DFT results

KLaNb2O6 (space group C2/m) by r²SCAN -> mean distance from the Nb site to its 5 nearest neighbours 2.007 Å